First-principles data

ScGaO3 (R32) by GW (G0W0@PBEsol) => calculated smallest direct gap 5.407 eV
GeSiN2O (Cm), +3% uniaxial strain along [010], other dimensions held by HSE06@PBE => calculated smallest direct gap 4.624 eV
HfZr2TiO8 (Cmm2) by PBE0 => calculated smallest direct gap 4.979 eV
GeSi3 (P3m1) by HSE06 => calculated smallest direct gap 1.395 eV
Cd3F2Br4 (I4/mmm) by HSE06@PBE => calculated smallest direct gap 2.985 eV
LuTaN2F2 (P-4m2) by PBE0@PBE => calculated smallest direct gap 4.563 eV
InB7N8 (Amm2) by HSE06@PBE => calculated smallest direct gap 2.069 eV
ordered In0.5Al0.5N (P-6m2) by r²SCAN0 => calculated smallest direct gap 3.185 eV [lab value: In0.5Al0.5N (alloy, wurtzite, P63mc): optical gap 2.56 eV (film, sputtered on sapphire, degenerate n-type 10^20-10^21 cm-3, Burstein-Moss shifted)]
Li5AgO2S (P4/mmm), +0.75% [100] uniaxial strain by r2SCAN => calculated smallest direct gap 2.873 eV
LaYAl2O6 (I-42m), +3% biaxial strain parallel to (100), zero out-of-plane strain by PBE0@PBE => calculated smallest direct gap 5.967 eV
2H-SiC (P6_3mc), -2% (0001) biaxial strain by GFN1-xTB (tight binding) => calculated smallest direct gap 4.100 eV [lab value: unstrained SiC (3C, F-43m): smallest direct gap 6.0 eV (298 K)]
As2S3, 2D slab by HSE06@PBE => calculated smallest direct gap 3.085 eV